First-principles data

As dangling-bond centre with one As, one Ga and one In neighbour near the interface of Al2O3 and As-terminated In0.5Ga0.5As(001), 1.3 Å into the In0.5Ga0.5As from interface 1, the upper As-terminated (001) face of In0.5Ga0.5As against Al2O3, total charge 0, reaction: As-H → bare As + H on a nearby anion / HSE06 + transition-state theory with a kT/h prefactor (remark: one path at one site in one model; not checked against measurements) / log10 of the zero-point-corrected forward rate per second (at 125 °C): -9.9 / log10 of the zero-point-corrected forward rate per second (at 400 °C): -0.4
a Si dangling bond (backed by three C) near the interface of SiO2 on the polar faces of 4H-SiC (model 3), 0.6 Å into the 4H-SiC from interface 1, the Si face, (0001), of 4H-SiC against SiO2, total charge 0, reaction: Si• + NH3 → Si-NH2 + H / RPBE + transition-state theory with a kT/h prefactor (remark: one path at one site in one model; the bonds that change differ from those named; the released atom ends up bonded, not free; not checked against measurements) / log10 of the zero-point-corrected forward rate per second (at 125 °C): 6.3 / log10 of the zero-point-corrected forward rate per second (at 400 °C): 9.3 / log10 of the zero-point-corrected reverse rate per second (at 125 °C): -3.8 / log10 of the zero-point-corrected reverse rate per second (at 400 °C): 3.2
a Ge dangling bond (backed by three O) near the interface of GeO2 on Ge(110), 2.0 Å into the amorphous GeO2 from interface 2, total charge 0, reaction: Ge• + H2 → Ge-H + H / r²SCAN + transition-state theory with a kT/h prefactor (remark: one path at one site in one model; an end point may not be fully relaxed; not checked against measurements) / log10 of the zero-point-corrected forward rate per second (at 125 °C): -1.4 / log10 of the zero-point-corrected forward rate per second (at 400 °C): 4.7
an O vacancy near the interface of HfO2/SiO2 on Si0.5Ge0.5(001) strained to Si, 0.3 Å into the Si0.5Ge0.5 from interface 1, the upper (001) face of Si0.5Ge0.5 against SiO2, total charge +1, reaction: Si-H-Si → Si-Si + H on a nearby anion / HISS + transition-state theory with a kT/h prefactor (remark: one path at one site in one model; not checked against measurements) / log10 of the zero-point-corrected forward rate per second (at 125 °C): -16.9 / log10 of the zero-point-corrected forward rate per second (at 400 °C): -4.5
an O vacancy near the interface of Al2O3 on Al0.25Ga0.75N(0001), 2.9 Å into the amorphous Al2O3 from interface 2, the N face, (000-1), of Al0.25Ga0.75N against Al2O3, total charge +1, reaction: H in the O vacancy → the vacancy + H on a nearby anion / HISS + transition-state theory with a kT/h prefactor (remark: one path at one site in one model; not checked against measurements) / log10 of the zero-point-corrected forward rate per second (at 125 °C): -19.4 / log10 of the zero-point-corrected forward rate per second (at 400 °C): -6.0 / log10 of the zero-point-corrected reverse rate per second (at 125 °C): 7.1 / log10 of the zero-point-corrected reverse rate per second (at 400 °C): 9.7
a regular Si-O bond near the interface of monoclinic HfO2(001) on amorphous SiO2, 0.6 Å into the amorphous SiO2 from interface 1, total charge 0, reaction: Si-O + HF → Si-F + H-O / RPBE + transition-state theory with a kT/h prefactor (remark: one path at one site in one model; the bonds that change differ from those named; an end point may not be fully relaxed; not checked against measurements) / log10 of the zero-point-corrected forward rate per second (at 125 °C): -9.7 / log10 of the zero-point-corrected forward rate per second (at 400 °C): -0.2
N vacancy near the pseudomorphic Al0.5Ga0.5N/GaN(0001) interface, 1.6 Å into the GaN from interface 1, the Ga face, (0001), of GaN against Al0.5Ga0.5N, total charge +2, reaction: H in the N vacancy → the vacancy + H on a nearby anion / HSE06 + transition-state theory with a kT/h prefactor (remark: one path at one site in one model; not checked against measurements) / log10 of the zero-point-corrected forward rate per second (at 125 °C): -16.8 / log10 of the zero-point-corrected forward rate per second (at 400 °C): -4.5 / log10 of the zero-point-corrected reverse rate per second (at 125 °C): 2.1 / log10 of the zero-point-corrected reverse rate per second (at 400 °C): 6.8
SiO2 on fully strained Si0.5Ge0.5(001) (a∥ = a_Si), Si dangling bond (backed by two Si and one Ge, a centre of the Pb family) near the interface, 0.9 Å into the Si0.5Ge0.5 from interface 1, total charge 0, reaction: Si-H + H2O → Si-OH + H2 / RPBE + transition-state theory with a kT/h prefactor (remark: one path at one site in one model; the reactants have a lower arrangement; not checked against measurements) / log10 of the zero-point-corrected forward rate per second (at 125 °C): -0.7 / log10 of the zero-point-corrected forward rate per second (at 400 °C): 5.1
regular Ga–O bond near the Al2SiO5/GaN(0001) interface, 0.1 Å into the amorphous Al2SiO5 from interface 1, the Ga face, (0001), of GaN against Al2SiO5, total charge 0, reaction: Ga-O + H2 → Ga-H + H-O / r²SCAN+rVV10 + transition-state theory with a kT/h prefactor (remark: one path at one site in one model; not checked against measurements) / log10 of the zero-point-corrected forward rate per second (at 125 °C): -2.8 / log10 of the zero-point-corrected forward rate per second (at 400 °C): 3.9
a regular O atom near the interface of amorphous SiO2 on β-Ga2O3(-201), 1.4 Å into the amorphous SiO2 from interface 1, total charge +1, reaction: among the atoms of O-H, a step that breaks Ga-O and O-H and forms O-H / r²SCAN + transition-state theory with a kT/h prefactor (remark: one path at one site in one model; a more direct path may be much lower; not checked against measurements) / log10 of the zero-point-corrected forward rate per second (at 125 °C): 6.3 / log10 of the zero-point-corrected forward rate per second (at 400 °C): 9.2
Ga dangling bond with two Sb and one O back-bond near the Al2O3/Ga-terminated GaSb(001) interface, 0.2 Å into the GaSb from interface 1, the upper cation-terminated (001) face of GaSb against Al2O3, total charge +1, reaction: Ga-H + H on an anion → bare Ga + H2 / r²SCAN + transition-state theory with a kT/h prefactor (remark: one path at one site in one model; the reactants have a lower arrangement; not checked against measurements) / log10 of the zero-point-corrected forward rate per second (at 125 °C): 10.9 / log10 of the zero-point-corrected forward rate per second (at 400 °C): 11.9
N dangling bond (backed by three Ga) near the interface of HfO2 on GaN(0001), 1.2 Å into the GaN from interface 2, the N face, (000-1), of GaN against HfO2, total charge 0, reaction: N-H → bare N + H on a nearby anion / r²SCAN + transition-state theory with a kT/h prefactor (remark: one path at one site in one model; not checked against measurements) / log10 of the zero-point-corrected forward rate per second (at 125 °C): -9.6 / log10 of the zero-point-corrected forward rate per second (at 400 °C): -0.2 / log10 of the zero-point-corrected reverse rate per second (at 125 °C): 9.3 / log10 of the zero-point-corrected reverse rate per second (at 400 °C): 11.0
regular Si-O bond near the Hf0.5Zr0.5O2(100) (orthorhombic)/SiO2 (amorphous) interface, 0.1 Å into the amorphous SiO2 from interface 2, total charge 0, reaction: among the atoms of Si-O + H2, a step that breaks Si-O and H-H and forms Zr-O, Si-H and O-H / HISS + transition-state theory with a kT/h prefactor (remark: one path at one site in one model; a more direct path may be much lower; not checked against measurements) / log10 of the zero-point-corrected forward rate per second (at 125 °C): -23.8 / log10 of the zero-point-corrected forward rate per second (at 400 °C): -8.6 / log10 of the zero-point-corrected reverse rate per second (at 125 °C): 2.3 / log10 of the zero-point-corrected reverse rate per second (at 400 °C): 6.9
an O vacancy near the interface of HfO2/SiO2 on Si0.75Ge0.25(001) strained to Si, 0.3 Å into the Si0.75Ge0.25 from interface 1, the upper (001) face of Si0.75Ge0.25 against SiO2, total charge 0, reaction: Si-Si + H2 → Si-H + H-Si / r²SCAN + transition-state theory with a kT/h prefactor (remark: one path at one site in one model; not checked against measurements) / log10 of the zero-point-corrected forward rate per second (at 125 °C): -16.6 / log10 of the zero-point-corrected forward rate per second (at 400 °C): -4.3 / log10 of the zero-point-corrected reverse rate per second (at 125 °C): -5.6 / log10 of the zero-point-corrected reverse rate per second (at 400 °C): 2.2
regular Al-O bond near the Al2O3/4H-SiC(0001) interface, 1.3 Å into the amorphous Al2O3 from interface 1, the Si face, (0001), of 4H-SiC against Al2O3, total charge 0, reaction: Al-O + H2O → Al-OH + H-O / r²SCAN + transition-state theory with a kT/h prefactor (remark: one path at one site in one model; an end point may not be fully relaxed; r2SCAN's zero-point terms may not suit the hybrids; not checked against measurements) / log10 of the zero-point-corrected forward rate per second (at 125 °C): -2.3 / log10 of the zero-point-corrected forward rate per second (at 400 °C): 4.1 / log10 of the zero-point-corrected reverse rate per second (at 125 °C): 10.5 / log10 of the zero-point-corrected reverse rate per second (at 400 °C): 11.7
O vacancy near an interface of the Al-doped HfO2/SiO2 bilayer on Si(001), 0.2 Å into the amorphous HfO2 from interface 3, the second interface of SiO2 with HfO2, total charge 0, reaction: the O vacancy + H2 → 2 H on its cations / r²SCAN + transition-state theory with a kT/h prefactor (remark: one path at one site in one model; may include a change elsewhere in the stack; not checked against measurements) / log10 of the zero-point-corrected forward rate per second (at 125 °C): 9.5 / log10 of the zero-point-corrected forward rate per second (at 400 °C): 11.1 / log10 of the zero-point-corrected reverse rate per second (at 125 °C): 9.4 / log10 of the zero-point-corrected reverse rate per second (at 400 °C): 11.1
OSi2≡Si• centre near the SiO2 interface on Si(001) (model 3), 0.7 Å into the Si from interface 2, total charge +1, reaction: Si-H + H in a bond of the channel → bare Si + H2 / r²SCAN + transition-state theory with a kT/h prefactor (remark: one path at one site in one model; the H2 is bound to the site; the same calculation in HSE06 missed its lab check) / log10 of the zero-point-corrected forward rate per second (at 125 °C): 2.0 / log10 of the zero-point-corrected forward rate per second (at 400 °C): 6.7 / log10 of the zero-point-corrected reverse rate per second (at 125 °C): 7.3 / log10 of the zero-point-corrected reverse rate per second (at 400 °C): 9.8
an N dangling bond (backed by two Si) near the interface of Si3N4 on Si(001), 1.6 Å into the amorphous Si3N4 from interface 1, total charge 0, reaction: N-H → bare N + H in a nearby bond / HSE06 + transition-state theory with a kT/h prefactor (remark: one path at one site in one model; the bonds that change differ from those named; not checked against measurements) / log10 of the zero-point-corrected forward rate per second (at 125 °C): -14.9 / log10 of the zero-point-corrected forward rate per second (at 400 °C): -3.3
O dangling bond (backed by one Al and one H) near the interface of amorphous Al2O3 on monolayer WSe2, 0.9 Å into the amorphous Al2O3 from interface 2, total charge 0, reaction: O-H → bare O + H on a nearby anion / HSE06+D3(BJ) + transition-state theory with a kT/h prefactor (remark: one path at one site in one model; not checked against measurements) / log10 of the zero-point-corrected forward rate per second (at 125 °C): 2.3 / log10 of the zero-point-corrected forward rate per second (at 400 °C): 6.9
a regular Hf-O bond near the interface of orthorhombic Hf0.5Zr0.5O2(100) on amorphous Al2O3, 0.0 Å into the amorphous Al2O3 from interface 1, total charge 0, reaction: among the atoms of Hf-O + H2, a step that breaks Hf-O and H-H and forms Zr-H, Al-H and O-H / r²SCAN + transition-state theory with a kT/h prefactor (remark: one path at one site in one model; a more direct path may be much lower; more than one step, with one saddle converged; not checked against measurements) / log10 of the zero-point-corrected forward rate per second (at 125 °C): -13.1 / log10 of the zero-point-corrected forward rate per second (at 400 °C): -2.3 / log10 of the zero-point-corrected reverse rate per second (at 125 °C): -3.1 / log10 of the zero-point-corrected reverse rate per second (at 400 °C): 3.7
a Si dangling bond (backed by three O) near the interface of SiO2 on Si0.75Ge0.25(110) strained to Si, 4.3 Å into the amorphous SiO2 from interface 2, total charge 0, reaction: Si-F + H2O → Si-OH + HF / r²SCAN + transition-state theory with a kT/h prefactor (remark: one path at one site in one model; not checked against measurements) / log10 of the zero-point-corrected forward rate per second (at 125 °C): -1.9 / log10 of the zero-point-corrected forward rate per second (at 400 °C): 4.4 / log10 of the zero-point-corrected reverse rate per second (at 125 °C): 4.7 / log10 of the zero-point-corrected reverse rate per second (at 400 °C): 8.3
V_O near the a-La2O3/a-SiO2 interface, 1.2 Å into the amorphous SiO2 from interface 1, total charge 0, reaction: Si-Si + H2 → Si-H + H-Si / HSE06 + transition-state theory with a kT/h prefactor (remark: one path at one site in one model; may include a change elsewhere in the stack; not checked against measurements) / log10 of the zero-point-corrected forward rate per second (at 125 °C): -15.5 / log10 of the zero-point-corrected forward rate per second (at 400 °C): -3.6 / log10 of the zero-point-corrected reverse rate per second (at 125 °C): -19.5 / log10 of the zero-point-corrected reverse rate per second (at 400 °C): -6.0
near-interface V_N, SiO2 on the polar faces of GaN, 0.7 Å into the GaN from interface 2, the N face, (000-1), of GaN against SiO2, total charge +2, reaction: H in the N vacancy → the vacancy + H on a nearby anion / HSE06 + transition-state theory with a kT/h prefactor (remark: one path at one site in one model; may include a change elsewhere in the stack; not checked against measurements) / log10 of the zero-point-corrected forward rate per second (at 125 °C): -4.9 / log10 of the zero-point-corrected forward rate per second (at 400 °C): 2.6 / log10 of the zero-point-corrected reverse rate per second (at 125 °C): -10.0 / log10 of the zero-point-corrected reverse rate per second (at 400 °C): -0.4
N dangling bond (backed by two Si) near the interface of Si3N4 on GaN(1-100), 3.1 Å into the amorphous Si3N4 from interface 1, total charge 0, reaction: N• + H2 → N-H + H / LC-ωPBE + transition-state theory with a kT/h prefactor (remark: one path at one site in one model; not checked against measurements) / log10 of the zero-point-corrected forward rate per second (at 125 °C): 9.9 / log10 of the zero-point-corrected forward rate per second (at 400 °C): 11.4 / log10 of the zero-point-corrected reverse rate per second (at 125 °C): 1.0 / log10 of the zero-point-corrected reverse rate per second (at 400 °C): 6.1
In DB (neighbors: 2 P, 1 O) near the Al2O3/InP(001) interface (In-terminated InP), 0.4 Å into the InP from interface 2, the lower cation-terminated (001) face of InP against Al2O3, total charge 0, reaction: In-H + H′2 → In-H′ + HH′ / HSE06 + transition-state theory with a kT/h prefactor (remark: one path at one site in one model; not checked against measurements) / log10 of the zero-point-corrected forward rate per second (at 125 °C): 4.4 / log10 of the zero-point-corrected forward rate per second (at 400 °C): 8.1
near-interface Si dangling bond (back bonds: 2 Si, 1 O) in Al2O3 on Si(001), 0.6 Å into the Si from interface 2, the lower (001) face of Si against Al2O3, total charge 0, reaction: Si-F + H2O → Si-OH + HF / RPBE + transition-state theory with a kT/h prefactor (remark: one path at one site in one model; an end point may not be fully relaxed; not checked against measurements) / log10 of the zero-point-corrected forward rate per second (at 125 °C): -9.7 / log10 of the zero-point-corrected forward rate per second (at 400 °C): -0.3
near-interface Ga dangling bond backed by three N, SiO2 on the polar faces of Al0.25Ga0.75N, 0.6 Å into the Al0.25Ga0.75N from interface 1, the metal face, (0001), of Al0.25Ga0.75N against SiO2, total charge 0, reaction: among the atoms of Ga-H + H2O, a step that breaks Ga-H, Ga-O and O-H and forms Al-O, Ga-O and H-H / HISS + transition-state theory with a kT/h prefactor (remark: one path at one site in one model; a more direct path may be much lower; may include a change elsewhere in the stack; not checked against measurements) / log10 of the zero-point-corrected forward rate per second (at 125 °C): -3.9 / log10 of the zero-point-corrected forward rate per second (at 400 °C): 3.2 / log10 of the zero-point-corrected reverse rate per second (at 125 °C): 9.3 / log10 of the zero-point-corrected reverse rate per second (at 400 °C): 11.0
germanium dangling bond with two Si back-bonds and one Ge back-bond near the SiO2/Si0.25Ge0.75(001) interface, Si0.25Ge0.75 relaxed, 0.9 Å into the Si0.25Ge0.75 from interface 1, total charge 0, reaction: Ge• + HF → Ge-F + H / HISS + transition-state theory with a kT/h prefactor (remark: one path at one site in one model; the released atom ends up bonded, not free; an end point may not be fully relaxed; not checked against measurements) / log10 of the zero-point-corrected forward rate per second (at 125 °C): -3.7 / log10 of the zero-point-corrected forward rate per second (at 400 °C): 3.3